We ran DFT-r2SCAN on Vac_Ge⁰ (4-fold site) in La2HfRh4Ge3 (P-4m2, #115) (30-atom host supercell) and found that its D(E) averaged from about 0.4 eV below to about 0.4 eV above EF is 0.518 states/eV per atom.
We ran DFT-r2SCAN on a neutral Ir vacancy in Sc3Ir3Ge2Si (P31m) (27-atom cell) and found that its average outward relaxation of the first-neighbor shell around the defect is -0.015 Å and its largest host-atom relaxation distance is 0.116 Å.
When Ca_Mg (site 1 of 2) in Mg2MoInO6 (R3, #146) (site fraction 1/8) is calculated with PBEsol+DMFT, the max. long-lived d moment (PM state) is 0.844 Bohr magnetons and the highest instantaneous on-site magnetic moment of the d electrons is 1.626 Bohr magnetons.
When Si_C in SrCF (C2/m, #12) (site fraction 1/8) is calculated with DD-r²SCANH, the calculated maximum gap around the Fermi energy is 4.821 eV and the calculated electronic gap between occupied and empty levels is 4.821 eV.
When an isolated sheet of ordered WS1.5Se0.5 (Pc, #7) (1 ML) is calculated with HSE06+D3, the calculated electronic band gap is 2.38 eV.
We ran DFT-HSE06 on an Au4Ag3Al(110) slab (P4/mmm, #123) (slab thickness = 6.3 Å) and found that its workfunction is 4.55 eV.
When C substituting for N (site 2 of 5) in GaAl5N5P (Cm) (1 in 15) is calculated with DFT-HSE06, the calculated electronic gap between occupied and empty levels is 0.000 eV.
When ZrNbTiGe2 (Cmmm, #65) is calculated with WC, the D(E) averaged from about 0.4 eV below to about 0.4 eV above EF is 0.656 states/eV per atom.
We ran DFT-PBEsol on ordered Ga2AlP0.5Sb1.5Bi (P1, #1) and found that its average volume per atom is 28.0 A^3/atom.
When Ru_Pt in fluorite-type PtSn2 (site fraction 1/8) is calculated with HISS (remark: doubtful), the D(E) averaged from about 0.4 eV below to about 0.4 eV above EF is 0.193 states/eV per atom.
When a neutral C vacancy (site 1 of 3) in Hf4TaC5 (R-3m) (30-atom cell) is calculated with DFT-r2SCAN, the average outward relaxation of the first-neighbor shell around the defect is 0.097 Å and the largest host-atom relaxation distance is 0.097 Å.
We ran SevenNet-l3i5 (machine-learned potential) on NiCu2Al (P4/mmm, #123) and found that its formation enthalpy is -0.31 eV/atom.
When Au5AgGa2 (I4/mcm) is calculated with optPBE-vdW, the D(E) averaged from about 0.4 eV below to about 0.4 eV above EF is 0.266 states/eV per atom.
We ran DFT-PBEsol on PtPd2Ge4 (R-3m, #166) and found that its D(E) averaged from about 0.4 eV below to about 0.4 eV above EF is 0.345 states/eV per atom.
When a CaIn2Ir4Ge4(001) slab (I-42m, #121) (slab thickness = 13.1 Å) is calculated with vdW-DF3-opt1 (remark: doubtful: it includes the strain energy of another functional's geometry), the surface energy γ is 1.79 J/m².
We ran DFT-r2SCAN on Ca2Mg3Ir (P63/mmc, #194) and found that its D(E) averaged from about 0.4 eV below to about 0.4 eV above EF is 0.555 states/eV per atom.